DFT results

With GGA-PBEsol, we obtain for TiNbNO₃ [P2₁] a mean distance from the Ti site to its 7 nearest neighbours of 2.050 Å.
With GGA-PBE, we obtain for TiWO₄ [Pc] a mean distance from the Ti site to its 7 nearest neighbours of 2.076 Å.
Calculations on ZrTiO₄ [Pc] with GGA-PBEsol yield a mean distance from the Ti site to its 7 nearest neighbours of 2.126 Å.